SiSeS in P2_1/c; derived from diffusion Monte Carlo on cohesion (with LDA's fixed nodes) and from the RPA on formation and cohesion (on r2SCAN's orbitals); cohesive energy missed by the RPA 0.20 eV per atom
LiNbO3-type manganese metastannate; r2SCAN+U; largest atomic magnetic moment 4.18 Bohr magnetons; μ0M 0.00 T; energy advantage of parallel spin alignment over the best alternative arrangement -17 meV per magnetic atom
(111) Mn23C6 surface in Fm-3m; DFT-r2SCAN; electron work function 4.1 eV
GeV4Te4S4 in F-43m; DFT-HSE06; calculated bandgap 0.3 eV
Ge2TeS2 in Cc; r2SCAN+rVV10; E_f -0.1 eV per atom
Na2O in Fm-3m; r2SCANh; E_f -1.3 eV per atom [expt.: formation enthalpy = -99.4 kcal/mol (anti-fluorite, 298 K)]
α-zinc pyrovanadate in C2/c; DFT-r2SCAN; E_f -2.2 eV per atom
WMn2B4 in Immm; r2SCAN+DMFT at 600 K with a fixed double counting, paramagnetic; Eg (DMFT, paramagnetic) 0.0 eV; largest single-axis instantaneous local moment from dynamical mean-field theory 2.23 Bohr magnetons; maximum persistent local magnetic moment along one axis in the paramagnetic state (DMFT) 1.28 Bohr magnetons
(001) Mn2CoGe surface in I-4m2; DFT-r2SCAN; surface energy per unit area 1.6 J m-2
LaRhPdGe2 in P4/nmm, (112) surface; DFT-r2SCAN; surface energy per unit area 1.1 J m-2
Hf2TiN3 in P6_3mc; DFT-r2SCAN; bulk modulus B 276 GPa
Cs2SiI6 in Fm-3m; r2SCAN+rVV10; cell volume per atom 41 Å³/atom